K3H3Br2ClI3 (space group #1) / DFT-LDA / cell volume per atom 33.3 A^3/atom